Computed values

With HSE06+D3(BJ), we obtain for TaSe2 (R-3m, no. 166) (uniaxial strain ε = -2.25% along [11-20]) a lowest zone-centre optic mode frequency (negative when imaginary) of 162.8 cm^-1. Calculations on GaAl4P2As3 (I-4m2) (+1.5% uniaxial strain along [110]) with DFT (r2SCAN) yield a lowest zone-centre optic mode frequency (negative when imaginary) of 78.55 cm^-1, a mean high-frequency relative permittivity of 8.308 and a mean long-wavelength refractive index of 2.882. With DFT (r2SCAN), we obtain for Ga2AlBP4 (P3m1, no. 156) ((10-10) plane strained biaxially by -1.5%) a volume of 18 A^3/atom. Calculations on Ti2Pt2S7Te (Cm, no. 8) with MACE-MPA-0+D3(BJ) (machine-learned potential) yield a formation energy from the elements of -0.8 eV/atom. With DFT (PBEsol), we obtain for Pb2CdSn3Te6 (C2/m) a lowest zone-centre optic mode frequency (negative when imaginary) of 20.77 cm^-1. Calculations on ScAgTe2 (P3m1) with DFT (PBEsol) yield a formation energy from the elements of -0.7 eV/atom. With DFT (r2SCAN), we obtain for Hg2Cd3SSe4 (Imm2, no. 44) (remark: without LO-TO splitting) a highest phonon wavenumber at q = 0 (without LO–TO splitting) of 264 cm^-1. Calculations on FeF4 (Cmmm) (+1.5% uniaxial strain along [100], other dimensions held) with rVV10 (remark: not the ground state) yield a total magnetic moment per atom of 0.0 μB/atom.